Within DD-r2SCAN, interstitial Ir in α-quartz SiO2 [P3221] (in its lowest form at each charge) (remark: the supercell may bias an open shell's anisotropy; not checked against measurements) is found to have a P_min (q = 0), lowest principal value of the elastic dipole tensor P_ij (P > 0 for expansion) of 0.8 eV, a second-largest principal component of the elastic dipole tensor for charge state 0 (positive if the defect expands the lattice) of 2.8 eV and an elastic dipole tensor, max. principal value (q = 0, > 0 for expansion) of 16.3 eV.